DFT results

Within r2SCAN meta-GGA, Fᵢ–Cᵢ in elemental silicon (Si) (q = -1, point group Cs) (remark: further local modes may be missing) is found to have an average C–Si bond length (3 bonds of the defect C, 64-site supercell, single k-point) of 1.790 Å, a d(F–Si) at the defect (64-atom host supercell, 1 k-point) of 1.661 Å and a net μ_spin of 0 μ_B.
Within r2SCAN meta-GGA, C_N–C_N in sinoite (disilicon dinitride oxide) (charge state 0, C1 symmetry) is found to have an average distance between one of the two defect C atoms and 3 neighboring Si atoms of 1.806 Å, an average C–Si distance over 3 neighbors for the second of the defect's two C atoms of 1.812 Å and a net μ_spin of 2 μ_B.
The point defect C_N in β-trisilicon tetranitride (q = -1, point group Cs) was studied in RPBE at r²SCAN's lattice, where its average distance between the defect C atom and 3 neighboring Si atoms equals 1.738 Å.
Within HSE06 at r²SCAN's lattice, the point defect C_O in alpha-quartz silicon(IV) oxide (charge state -2, C1 symmetry) is found to have an average distance between the defect C atom and 3 neighboring Si atoms of 1.759 Å.